Task: estimate the HSE06 result for BaAu<sub>2</sub>GaAl (100) (I-4m2) (film thickness 4.5 Å) (remark: doubtful: it includes the strain energy of another functional's geometry).
Answer: surface energy 0.86 J/m²

Q: What does PBEsol give for Ag3SeF2 (Immm)?
A: The energy of formation is -0.65 eV per atom.

Task: estimate the PBEsol result for V substituting for S in RbTlS2O8 (R32) (1 in 8).
Answer: net spin moment of the cell 0.997 μB and largest spin moment on one atom 0.175 μB

Task: estimate the HISS result for NiSiSe (010) (Pca2<sub>1</sub>) (film thickness 11.4 Å).
Answer: electron affinity 5.09 eV

Q: What does PBEsol give for the (101) surface of Zr2Ge (I4/mcm) (4.2 Å film)?
A: The surface energy is 1.99 J/m².

Task: estimate the GAM result for Ca substituting for Mg (next to 1 Bi, 1 In and 10 Mg) in Mg14InBi (P-6m2) (1 in 42).
Answer: density of states within about 0.4 eV of the Fermi level 0.455 states/eV per atom

Task: estimate the PBEsol result for MoCo<sub>3</sub>Si<sub>5</sub> (11-20) (P3m1) (film thickness 5.7 Å).
Answer: density of states within about 0.2 eV of the Fermi level 0.593 states/eV per atom

Q: What does rev-vdW-DF2 give for an isolated sheet of Bi<sub>2</sub>S<sub>2</sub>Te (R3m) (1 layer thick) (remark: doubtful)?
A: The electron affinity is 5.44 eV.

Task: estimate the r2SCAN result for BaPd<sub>2</sub>Al (100) (Pmmn) (film thickness 6.5 Å).
Answer: surface energy 0.94 J/m²

Q: What does PBEsol give for Ba<sub>2</sub>MgAsSb (100) (Cmc2<sub>1</sub>) (film thickness 7.1 Å)?
A: The ionization potential is 3.45 eV.

Q: What does HSEsol give for a (110) surface slab of ThAu<sub>2</sub>In (approximately 12 Å thick, with Pd on the outermost Au sites)?
A: The work function is 3.36 eV.

Q: What does EAM (force field) give for Fe<sub>3</sub>Co<sub>5</sub>Pt (Imm2)?
A: The elastic Debye temperature is 294.3 K.

Task: estimate the SG4 result for RbZnP (P-6m2) (remark: doubtful).
Answer: mean electronic relative permittivity 8.545 and long-wavelength refractive index (mean over directions) 2.923

Task: estimate the HSE06 result for the (010) surface of CeCoC2 (Cc) (7.8 Å film).
Answer: work function 2.90 eV

Q: What does AM05 give for the V<sub>Te</sub> (q = 0) defect (next to 4 Sc) in SrSc<sub>2</sub>Te<sub>4</sub> (P2<sub>1</sub>/m) (28-atom cell, chemical potentials of the pure elements) (remark: doubtful: it includes the strain energy of another functional's geometry)?
A: The defect formation energy is 3.05 eV.

Task: estimate the r2SCAN result for Rh<sub>8</sub>Co (001) (I4/mmm) (film thickness 7.5 Å) (remark: not the ground state).
Answer: calculated band gap 0.00 eV